DFT results

Task: estimate the B3LYP-D4/C-PCM with no outer waters result for [Ce(H3SiO4)2(H2O)6]²⁺(aq) (dodecahedral, singlet, ligand bound by 2 O, protonated at O ×6; ligand, in any protonation state: silicate).
Answer: shortest bond length from Ce to the ligand's O 2.113 Å, longest bond length from Ce to the ligand's O 2.119 Å, shortest bond length from Ce to water 2.512 Å and longest bond length from Ce to water 2.585 Å